Formula; Symmetry; System; Functional; Remark; Result
zinc-blende AlAs; F-43m; O on As's site next to interstitial H, charge 0, Cs symmetry, local vibrational mode: the 9th highest of 10 found about its light atoms, in a phonon gap; r2SCAN; "its lab check passed, but had no case like this; further local modes may be missing"; "harmonic vibrational frequency 238 1/cm; harmonic LVM frequency with the defect's ¹⁶O replaced by ¹⁸O 236 1/cm"
O vacancy holding one H in amorphous In-Ga oxide (In:Ga = 2:1); -; H bound to Ga/In at 1.67/2.07 Å, q = -1, no O closer to H than the one at 2.36 Å; r2SCAN; "a learned potential made the glass; this method's wavenumbers just missed their lab check"; "highest harmonic wavenumber of H 1484 1/cm; QB(H) -0.51 e"
low-density non-crystalline InGaZnO4 (mass density 5.24 g/cm³); -; "O atom (bonded to 2 In and 1 Ga; 3.11 Å from the defect) at an O vacancy holding one H (charge +1; as H on metal; the missing O was bonded to 1 In, 1 Ga and 1 Zn; nearest metals Ga at 1.6 Å, Zn at 2.1 Å, In at 2.5 Å, Zn at 3.0 Å and In at 3.6 Å)"; LAK on r2SCAN geometries; "such values missed their lab check; a learned potential made the glass"; C_Q(¹⁷O) 5.21 MHz
rhombohedral CaSi2; R-3m, No. 166; vacancy-mediated Si self-diffusion jump, 3.87 Å hop between symmetry-equivalent Si sites (Wyckoff 6c, shortest bond Si–Si 2.38 Å), jump vector (0, 1, 0) in fractional coordinates; RPBE + a wind-force scattering model; "the same calculation in r2SCAN missed its lab check; may be far off, as the crystal has few carriers; may depend on the cell's size; the calculated sign isn't robust"; electron-wind parameter K = ρZ_wind for I ∥ jump vector, counted negative when the wind drives the atom along the electron flow -119 μΩ cm
Al(111)/w-Al0.67Sc0.33N(0001)/Al(111) capacitor in short circuit; -; 8 cation planes thick, ordered alloy with zigzag chains of the rarer cation, fcc Al strained to fit the film, abrupt single-domain model, with 1 N removed and 1 O added for each outermost cation at its top interface, polarized away from the top interface, at the interface that the polarization points away from; r2SCAN+rVV10; not checked against measurements; "vertical distance between the outermost film cations and the electrode's surface plane 3.22 angstrom; interface-plane rumpling on the electrode side 0.09 angstrom; net charge of the nearer electrode half by Bader partitioning, normalised to interface area -1.38 e/nm²; mean Bader charge q_Bader of the film's outermost O -1.65 e; maximum protrusion of film oxygen beyond the film's outermost cations 0.27 angstrom"
Mo(PF)F on Mo(110); -; -; r2SCAN+rVV10//rev-vdW-DF2; the same calculation in rev-vdW-DF2 missed its lab check; E_form using solid Mo and HF, PH3 and H2 gases as references -3.42 eV
gaseous TaEtCl4⁻; -; doublet, anion of: tetrachloro(ethyl)tantalum; ωB97X-D3(BJ); -; "Ta Hirshfeld charge 0.43 e; Hirshfeld partial charge on the ethyl (Et) ligand -0.24 e; lowest Hirshfeld (stockholder) charge at any one chlorine centre -0.33 e; maximum Hirshfeld atomic charge q_max(Cl) -0.25 e; Hirshfeld atomic spin population of tantalum 0.78; Hirshfeld spin density on the ethyl group 0.04"
a 6-atom Re cluster on monolayer WSe2; -; lowest form found, unreacted with the surface; PBEsol; the same calculation in r2SCAN+rVV10 missed its lab check; "formation energy per atom with respect to bulk metal 3.36 eV; average binding energy per atom of the supported cluster, free-atom reference (positive = bound) 5.42 eV"
dehydrated amorphous SiO2 with strained, exposed Si sites and 1.4 free OH/nm²; -; "Cl atom (in Cl3Zr; bonded to Zr; one of 3 alike) of reacted ZrCl4 (split into Cl3Zr (on O) and Cl (on Si)), adsorption density 0.69 nm⁻²"; r2SCAN ΔSCF on r2SCAN+rVV10 geometries; "its lab check passed, but had no case like this; one small patch, and a learned potential made the glass; the surface is metastable, as it has a lower form; other products may be lower"; Cl 2p3/2 XPS binding energy referred to the vacuum level of the surface before adsorption and calibrated to a single measured peak 205.22 eV
monoclinic ZrO2; -; vacant Zr site complexed with a substitutional Cl impurity at the O site, charge state -3, at the O site coordinated by 3 Zr at 2.05–2.16 Å; r2SCAN; such values missed their lab check; "initial-state EB(defective) − EB(pristine) for O 1s, averaged over 2 atoms 3.4 Å from the defect center -0.38 eV; initial-state O 1s BE shift vs. pristine bulk (one atom, 3.5 Å from defect center) -0.46 eV; initial-state O 1s BE shift vs. pristine bulk (one atom, 3.7 Å from defect center) -0.34 eV; initial-state O 1s BE shift vs. pristine bulk (one atom, 3.8 Å from defect center) -0.33 eV"
H at an interstitial site in amorphous In-Ga oxide (In:Ga = 1:1 at. ratio); -; averaged over sites, Fermi level at EC, chemical potential from ½H2; DD-PBE0; "a learned potential made the glass; not checked against measurements; some of its traps are shallow in r2SCAN, and may ionise in a larger cell"; E_form, charge state -1 0.36 eV
wurtzite GaN; P63mc; F on N's site, neutral, F relaxed off the site, like an interstitial beside a vacancy, 1e20 defects/cm³; PBEsol (partly with r2SCAN force constants) + T-matrix and Boltzmann transport; the same calculation in r2SCAN missed its lab check; "average inverse phonon lifetime due to defects at 1 THz 0.63 ns⁻¹; average inverse phonon lifetime due to defects at 1.5 THz 6.7 ns⁻¹; average inverse phonon lifetime due to defects at 2 THz 140 ns⁻¹; average inverse phonon lifetime due to defects at 3 THz 76 ns⁻¹; average inverse phonon lifetime due to defects at 4 THz 53 ns⁻¹; average inverse phonon lifetime due to defects at 6 THz 64 ns⁻¹"